ordered Sr0.25Ca0.75Si2 (space group C222, #21) was studied in r²SCAN, where its average distance between Ca and its 12 nearest neighbours equals 3.212 Å. Within LDA, BaCaTiRuO6 (space group Pmmm, #47) is found to have an average distance between Ca and its 12 nearest neighbours of 2.703 Å. Within GGA-PBE, SrCaVTaO6 (space group Pmmm, #47) is found to have an average distance between Ca and its 12 nearest neighbours of 2.800 Å.